Calculated properties

Calculations on copper indium oxide (P4mm, No. 99) with LDA (remark: doubtful: it includes the strain energy of another functional's geometry) yield an E_f of -0.95 eV/atom.

Calculations on Al₂F₂MgN₂ (F4̄3m, No. 216) with PBE yield an E_f of -1.70 eV/atom.

Calculations on Al₆CoNi₂ (I4/mmm, No. 139) with SevenNet-0 (machine-learned potential) yield an E_f of -0.49 eV/atom.

Calculations on Se₄WZr (Pmn2₁, No. 31) with LAK (remark: doubtful: it includes the strain energy of another functional's geometry) yield an E_f of -0.73 eV/atom.